Computed values

Task: estimate the rev-vdW-DF2//r²SCAN+rVV10 result for NF3 adsorbate on a hydroxylated Y2O3(111) surface (bixbyite structure) with a bridging OH coverage of 3.1 per nm² (coverage 0.52 per nm², reacted: split into NO (with O from the surface, on O and Y) and 3 × F (on Y), 3 F-N bonds opened) (remark: not checked against measurements; other products may be lower).
Answer: adsorption energy of the reacted state relative to the gas-phase molecule (negative if exothermic) -6.28 eV

Q: What does HSE06-D3//r²SCAN+rVV10 give for atomic F adsorbed on α-cristobalite SiO2(101) with 4.9 Cl per nm² (coverage 0.61 per nm², reacted: on 1 Si, Cl came loose from the slab, and in the surface 1 Si-Cl bond opened) (remark: not checked against measurements; other products may be lower)?
A: The adsorption energy of the reacted state relative to the gas-phase molecule (negative if exothermic) is -2.12 eV.

Task: estimate the vdW-DF2 result for SiH3(NMe2) adsorbed on bare RuAl(110) (coverage 1.00 per nm², reacted: split into SiC2H7N (on Al and Ru) and 2 × H (on Ru), 2 Si-H bonds opened) (remark: the same calculation in r2SCAN+rVV10 missed its lab check; other products may be lower).
Answer: adsorption energy of the reacted state relative to the gas-phase molecule (negative if exothermic) -1.98 eV

Task: estimate the RPBE-D3//r²SCAN+rVV10 result for ClF3 on an AlN(0001) slab with NH2 on three out of four top Al atoms and NH3 on the others (coverage 1.00 per nm², reacted: split into F2Cl (unbound) and F (on H), 1 Cl-F bond opened) (remark: not checked against measurements; the slab has an unscreened polarization field; other products may be lower).
Answer: adsorption energy of the reacted state relative to the gas-phase molecule (negative if exothermic) -3.42 eV

Task: estimate the r²SCAN+rVV10 result for AlMe2Cl on clean Ru(0001) (coverage 0.99 per nm², reacted: split into AlCH3 (on Ru), CH3 (on Ru) and Cl (on Ru), 1 Al-C and 1 Al-Cl bonds opened) (remark: this method missed its lab check; counts from the monomer, though the vapour can be largely dimers; other products may be lower).
Answer: adsorption energy of the reacted state relative to the gas-phase molecule (negative if exothermic) -3.21 eV

Q: What does vdW-DF2 give for SnCl4/Co(0001), clean surface (coverage 1.19 per nm², reacted: split into Sn (on Co) and 4 × Cl (on Co), 4 Sn-Cl bonds opened) (remark: the same calculation in r2SCAN+rVV10 missed its lab check)?
A: The adsorption energy of the reacted state relative to the gas-phase molecule (negative if exothermic) is -3.84 eV.

Q: What does RPBE-D3//r²SCAN+rVV10 give for AlHMe2 adsorbed on Si(100)-(2×1), with one H on each dimer atom (coverage 0.85 per nm², reacted: 1 of its H on 1 Si, its Al on 1 Si, inserted into a surface bond, and in the surface 1 Si-Si bond opened) (remark: not checked against measurements; counts from the monomer, though the vapour can be largely dimers; other products may be lower)?
A: The adsorption energy of the reacted state relative to the gas-phase molecule (negative if exothermic) is -0.77 eV.

Q: What does ωB97M-V//r²SCAN+rVV10 give for trisilylamine adsorbed on bare Si0.5Ge0.5(100), with buckled dimers (p(2×2)) (coverage 0.82 per nm², reacted: split into SiH3 (on Ge) and Si2NH6 (on Si), 1 Si-N bond opened) (remark: the same calculation in r2SCAN+rVV10 missed its lab check; one random arrangement of the alloy; other products may be lower)?
A: The adsorption energy of the reacted state relative to the gas-phase molecule (negative if exothermic) is -2.29 eV.

Task: estimate the RPBE-D3//r²SCAN+rVV10 result for GaCl3 adsorbed at the bare (010) face of β-Ga2O3 (coverage 0.73 per nm², reacted: split into GaCl2 (on Ga and O) and Cl (on Ga), 1 Ga-Cl bond opened) (remark: not checked against measurements; counts from the monomer, though the vapour can be largely dimers; the surface is metastable, as it has a lower form; other products may be lower).
Answer: adsorption energy of the reacted state relative to the gas-phase molecule (negative if exothermic) -3.13 eV

Task: estimate the HSE06-D3//r²SCAN+rVV10 result for GeCl4 adsorbed on amorphous HfO2 with 6.7 OH per nm² (coverage 0.84 per nm², reacted: split into GeCl3 (on O) and Cl (on Hf), 1 Ge-Cl bond opened) (remark: not checked against measurements; one small patch, and a learned potential made the glass; other products may be lower).
Answer: adsorption energy of the reacted state relative to the gas-phase molecule (negative if exothermic) -1.55 eV

Task: estimate the vdW-DF2 result for H2S/(2×1)-O/W(110) with half a monolayer of threefold-site O (coverage 0.88 per nm², reacted: split into SH (on W) and H (on W), 1 S-H bond opened) (remark: not checked against measurements; other products may be lower).
Answer: adsorption energy of the reacted state relative to the gas-phase molecule (negative if exothermic) -1.26 eV

Q: What does rev-vdW-DF2//r²SCAN+rVV10 give for AlMe3 adsorbed on Ge(100)-(2×1), with one SH and one H on each dimer, and every SH on the same side of the row (coverage 0.78 per nm², reacted: split into AlC2H7S (with SH from the surface, unbound) and CH3 (on Ge), 1 Al-C bond opened) (remark: not checked against measurements; counts from the monomer, though the vapour can be largely dimers; other products may be lower)?
A: The adsorption energy of the reacted state relative to the gas-phase molecule (negative if exothermic) is -0.86 eV.

Task: estimate the ωB97M-V//r²SCAN+rVV10 result for atomic N adsorbed on bare α-MoO3(010) (coverage 0.77 per nm², reacted: NO (with O from the surface, on Mo)) (remark: not checked against measurements; other products may be lower).
Answer: adsorption energy of the reacted state relative to the gas-phase molecule (negative if exothermic) -2.52 eV

Q: What does vdW-DF2 give for CoCp(CO)2 adsorbed on bare Rh(111) (coverage 1.01 per nm², reacted: split into CoC6H5O (on Rh) and CO (on Rh), 1 Co-C bond opened) (remark: the same calculation in r2SCAN+rVV10 missed its lab check; other products may be lower)?
A: The adsorption energy of the reacted state relative to the gas-phase molecule (negative if exothermic) is -1.99 eV.

Q: What does vdW-DF2 give for TiCl4 on an initially clean (111) surface of CoSi2, topmost layers Si-Co-Si (coverage 0.91 per nm², reacted: split into TiCl3 (on Co and Si) and Cl (on Co and Si), 1 Ti-Cl bond opened) (remark: not checked against measurements; other products may be lower)?
A: The adsorption energy of the reacted state relative to the gas-phase molecule (negative if exothermic) is 0.09 eV.

Q: What does ωB97M-V//r²SCAN+rVV10 give for InMe3 adsorbed on bare α-Al2O3(0001) (coverage 0.73 per nm², reacted: split into InCH3 (on O) and 2 × CH3 (on Al), 2 In-C bonds opened) (remark: not checked against measurements; other products may be lower)?
A: The adsorption energy of the reacted state relative to the gas-phase molecule (negative if exothermic) is -3.17 eV.

Q: What does rev-vdW-DF2//r²SCAN+rVV10 give for tBuNH2 adsorbed on hydroxylated anatase TiO2(001), with 4.7 terminal OH per nm² (coverage 0.78 per nm², reacted: C4H12N (with H from the surface, unbound)) (remark: not checked against measurements; the real surface's reconstruction is left out; other products may be lower)?
A: The adsorption energy of the reacted state relative to the gas-phase molecule (negative if exothermic) is -1.36 eV.

Task: estimate the vdW-DF2 result for atomic H adsorbed on TiN(111), with a full layer of O in the places of the next N, and H on one O in three (coverage 1.08 per nm², reacted: H2 (with H from the surface, unbound)) (remark: not checked against measurements; an idealized termination; other products may be lower).
Answer: adsorption energy of the reacted state relative to the gas-phase molecule (negative if exothermic) -2.89 eV

Task: estimate the r²SCAN+rVV10 result for atomic O adsorbed on GaN(0001), with H on three in four of the top Ga atoms (coverage 0.95 per nm², reacted: OH (with H from the surface, on Ga)) (remark: not checked against measurements; the slab has an unscreened polarization field; other products may be lower).
Answer: adsorption energy of the reacted state relative to the gas-phase molecule (negative if exothermic) -5.77 eV

Task: estimate the rev-vdW-DF2 result for W(CO)6/Ir(111), clean surface (coverage 0.98 per nm², reacted: split into WC4O4 (on Ir) and 2 × CO (on Ir), 2 W-C bonds opened) (remark: the same calculation in r2SCAN+rVV10 missed its lab check; other products may be lower).
Answer: adsorption energy of the reacted state relative to the gas-phase molecule (negative if exothermic) -3.88 eV

Q: What does rev-vdW-DF2//r²SCAN+rVV10 give for InMe3 adsorbed on amorphous Si3N4 with 4.3 NH2 and 4.3 NH per nm² (coverage 0.86 per nm², reacted: split into InC2H6 (on N) and CH3 (on Si), 1 In-C bond opened) (remark: not checked against measurements; one small patch, and a learned potential made the glass; the surface is metastable, as it has a lower form; other products may be lower)?
A: The adsorption energy of the reacted state relative to the gas-phase molecule (negative if exothermic) is -2.31 eV.

Task: estimate the HSE06-D3//r²SCAN+rVV10 result for CF/hydroxylated m-ZrO2(-111), bridging OH density 4.5 nm⁻² (coverage 0.75 per nm², reacted: split into CO (with O from the surface, on Zr) and F (on Zr), 1 C-F bond opened) (remark: not checked against measurements; other products may be lower).
Answer: adsorption energy of the reacted state relative to the gas-phase molecule (negative if exothermic) -3.68 eV

Task: estimate the vdW-DF2 result for TiBr4 adsorbed on bare NiSi(010), in the setting Pnma, whose b is the shortest axis (coverage 0.89 per nm², reacted: split into TiBr3 (on Ni and Si) and Br (on Si), 1 Br-Ti bond opened) (remark: not checked against measurements; the thin slab distorts; the surface is metastable, as it has a lower form; other products may be lower).
Answer: adsorption energy of the reacted state relative to the gas-phase molecule (negative if exothermic) -0.88 eV

Task: estimate the optB88-vdW result for NF3 on unpassivated C54-TiSi2(001) (coverage 0.64 per nm², reacted: split into N (on Si and Ti), F (on Si) and 2 × F (on Ti), 3 F-N bonds opened) (remark: not checked against measurements; the thin slab distorts; the surface is metastable, as it has a lower form; other products may be lower).
Answer: adsorption energy of the reacted state relative to the gas-phase molecule (negative if exothermic) -13.23 eV

Task: estimate the ωB97M-V//r²SCAN+rVV10 result for ZnEt2 adsorbed on bare amorphous InGaZnO4 (coverage 0.86 per nm², reacted: split into ZnC2H5 (on O) and C2H5 (on In), 1 Zn-C bond opened) (remark: not checked against measurements; one small patch, and a learned potential made the glass; other products may be lower).
Answer: adsorption energy of the reacted state relative to the gas-phase molecule (negative if exothermic) -2.77 eV

Q: What does r²SCAN+rVV10 give for GaEt3 adsorbed on fluorinated bixbyite In2O3(111), with 10.1 F per nm² (coverage 0.56 per nm², reacted: split into GaC4H10 (on F) and C2H5 (on O), 1 Ga-C bond opened) (remark: not checked against measurements; electrons probably enter the slab's conduction band, so it's sensitive to the cell and method; one of several forms of this termination; other products may be lower)?
A: The adsorption energy of the reacted state relative to the gas-phase molecule (negative if exothermic) is -2.01 eV.

Q: What does vdW-DF2 give for O2/Al(111), clean surface (coverage 0.91 per nm², reacted: split into 2 × O (on Al), 1 O-O bond opened) (remark: the same calculation in r2SCAN+rVV10 missed its lab check)?
A: The adsorption energy of the reacted state relative to the gas-phase molecule (negative if exothermic) is -9.64 eV.

Q: What does r²SCAN+rVV10 give for acetic acid adsorbed on bare NiAl(110) (coverage 1.08 per nm², reacted: split into C2H3O (on Al and Ni) and OH (on Al and Ni), 1 C-O bond opened) (remark: this method missed its lab check; other products may be lower)?
A: The adsorption energy of the reacted state relative to the gas-phase molecule (negative if exothermic) is -1.25 eV.

Task: estimate the r²SCAN+rVV10 result for H2S adsorbed on Mo(110), with half a layer of O in threefold hollows (2×1) (coverage 0.89 per nm², reacted: split into SH (on Mo) and H (on Mo), 1 S-H bond opened) (remark: not checked against measurements; other products may be lower).
Answer: adsorption energy of the reacted state relative to the gas-phase molecule (negative if exothermic) -1.94 eV

Q: What does rev-vdW-DF2 give for O2/Ni(111), clean surface (coverage 1.20 per nm², reacted: split into 2 × O (on Ni), 1 O-O bond opened) (remark: the same calculation in r2SCAN+rVV10 missed its lab check; other products may be lower)?
A: The adsorption energy of the reacted state relative to the gas-phase molecule (negative if exothermic) is -4.77 eV.

Task: estimate the RPBE-D3//r²SCAN+rVV10 result for B2H6 adsorbed on hydroxylated rutile SnO2(110), with 4.7 terminal OH and 4.7 bridging OH per nm² (coverage 0.78 per nm², reacted: split into 2 × BH2 (on O) and H2 (unbound), 4 B-H bonds opened and 1 H-H bond formed) (remark: not checked against measurements; electrons probably enter the slab's conduction band, so it's sensitive to the cell and method; depends on the slab's thickness; other products may be lower).
Answer: adsorption energy of the reacted state relative to the gas-phase molecule (negative if exothermic) -0.75 eV